1. SrCa2F6 [I4/mmm], neutral Sr vacancy, 36-atom cell: r2SCAN+D3(BJ) net spin moment of the cell 2 μB, largest spin moment on one atom 0.206 μB
2. Ga$_3$SbAs$_2$ [P3m1], substitutional Ge impurity at the Sb site (site 1 of 2), 12.5% Ge-doped: DFT (PBEsol) (remark: doubtful) net spin moment of the cell 0.325 μB, largest spin moment on one atom 0.023 μB
3. CsAlMo2O8 [P-3m1], neutral Al-on-Mo antisite, 36-atom cell: DFT (r2SCAN) net spin moment of the cell 3 μB, largest spin moment on one atom 0.884 μB
4. TiSnS$_4$ [P$\bar{3}$m1], substitutional Cl impurity at the S site (next to 3 Ti), 1/16 substitution: PBE+D3(BJ) (remark: doubtful) net spin moment of the cell 0.117 μB, largest spin moment on one atom 0.031 μB